crystal & space group & case & method & remark & result \\
\hline
ZrCu5B2 & Immm & (103) surface & RPBE & - & E_ad of N using RPBE -1.40 eV \\
Li6Mn9O20 & No. 2 & - & r²SCAN+U & - & G-modulus 67 GPa; elastic modulus (E) 170 GPa \\
B2 MnZn & Pm-3m & (110) surface & DFT (r2SCAN) & - & energy of oxygen adsorption with the regularized-restored SCAN (r²SCAN) functional -0.841 eV \\
Gd3Zn11 & No. 71 & (100) surface & DFT (r2SCAN) & - & E_vac − E_F 4.12 eV \\
calcium ferrite-type O4Sc2Sr & - & - & DFT (r2SCAN) & - & cell volume per atom 12.4 Å^3/atom \\
Al2Mg5 & No. 72 & - & DFT (r2SCAN) & - & total magnetic moment per atom 0.00 Bohr magnetons per atom \\
LiO8TmW2 & No. 13 & NSP calculation & DFT (r2SCAN) & - & G-modulus 42.9 GPa; elastic modulus (E) 113 GPa \\
tennantite (As4Cu12S13) & - & (110) surface & RPBE & - & E_ad of N using RPBE 1.70 eV \\
Ca3SnTe4 & No. 65 & (010) surface & r²SCAN+rVV10 & - & surface energy σ 0.43 J m-2 \\
Al3Cr4GaMg4S16 & No. 10 & (001) surface & DFT (r2SCAN) & may be polar & surface energy σ 0.87 J m-2 \\
Se2V5 & No. 139 & - & r²SCAN+rVV10 & - & calculated band gap 0.00 eV \\
AuCu3In4Te8 & No. 1 & - & r²SCAN+rVV10 & - & mass density 6.35 g/cm³; decomposition energy ΔE_d (compound minus competing phases) 13 meV atom⁻¹; cohesive energy 3.24 eV/atom \\
Br3InMg & No. 62 & - & HSE06+D3 & - & total magnetic moment per atom 0.00 Bohr magnetons per atom \\
Ag8Ba16O32PrSc7 & No. 139 & (310) surface & DFT (r2SCAN) & - & surface energy σ 0.90 J m-2 \\
ClCs3O & No. 62 & - & DFT (r2SCAN) & - & total magnetic moment per atom 0.00 Bohr magnetons per atom \\
K4(CO3)2·3H2O & No. 15 & (20-1) surface & DFT (r2SCAN) & - & surface energy σ 0.34 J m-2 \\
GaLaO4Sr & No. 19 & - & DD-RSH-CAM with spin-orbit coupling & - & calculated DD-RSH-CAM E_g(min. direct) − E_g(fundamental) 0.00 eV \\
BaAl4Se7 & Pc & - & r²SCAN+rVV10 & - & mass density 4.22 g/cm³; decomposition energy ΔE_d (compound minus competing phases) 13 meV atom⁻¹; cohesive energy 4.29 eV/atom \\
Ca2F6Mn & No. 139 & double counting: following, kelvin: 600 & r²SCAN+DMFT at 600 K & - & minimum of the magnetic-ion character at the VBM and at the CBM (DMFT, 0 if gapless or if the gap is set by a wide band) 90 % \\
thortveitite-type Ge2O7Sc2 & No. 12 & - & a fit to the RPA's screening (on r²SCAN's bands) & - & inverse range of the dielectric screening 1.41 Å⁻¹ \\
AgS2 & P21/c & (010) surface & DFT (r2SCAN) & on (010), next to Ag and S & final-state energy for H2 dissociation onto adjacent sites (r2SCAN) 0.53 eV \\
ordered Ta0.25Nb0.75C & No. 65 & isolated Si impurity & DFT (r2SCAN) & - & dilute heat of solution of Si 2.17 eV; E_sol(Si) at the solubility limit 2.76 eV; relaxation volume of the Si solute -4.1 Å^3 \\
Zr2TaB6 & P6/mmm & (11-21) surface & DFT (r2SCAN) & on (11−21), with the saddle 0.16 eV below the gas & ΔE‡_diss from H2(g) (r²SCAN) 0 eV \\
cadmoselite (CdSe) & - & - & G0W0@r²SCAN (with r²SCAN's spin-orbit coupling added) & - & calculated spin-orbit-corrected G0W0 minimum direct gap 1.71 eV; calculated G0W0+SOC direct–fundamental gap difference 0.00 eV \\
Hg2Te3Zn & No. 9 & - & the study of doping limits (r²SCAN+rVV10, against HSE06's band edges) & - & n-type doping limit below the conduction band minimum -0.21 eV; p-type doping limit relative to the valence band maximum -0.48 eV; lower of the two doping limits, each measured into the gap from its band edge -0.48 eV \\
PtRh2 & No. 62 & (013) surface & RPBE & - & energy of adsorption of CO (GGA-RPBE) -1.74 eV \\
CoCu47Sn16 & No. 8 & - & DFT (r2SCAN) & - & largest local moment 1.59 Bohr magnetons; saturation magnetisation μ_0M_s 0.00 T; abs((N_↑ − N_↓)/(N_↑ + N_↓)) at E_F 0.00 %; FM stabilisation energy against the most favourable competing order -11 meV per magnetic atom \\
AgCuPbTe3 & No. 11 & (001) surface & RPBE & relaxed again to a c axis 8% longer than its try's & E_ad of H using RPBE 0.154 eV \\
Bi2LiPd2 & No. 187 & - & DFT (r2SCAN) & - & bulk modulus K 86 GPa \\
In2SnTe & No. 122 & - & DFT (r2SCAN) & - & E_f -0.24 eV/atom \\
CoRu3 & No. 194 & - & DFT (r2SCAN) & - & largest local moment 1.34 Bohr magnetons; saturation magnetisation μ_0M_s 0.00 T; abs((N_↑ − N_↓)/(N_↑ + N_↓)) at E_F 0.00 %; FM stabilisation energy against the most favourable competing order -36 meV per magnetic atom \\
AgAlMg2Se4 & No. 121 & - & DFT (r2SCAN) & - & G-modulus 18 GPa; elastic modulus (E) 48 GPa \\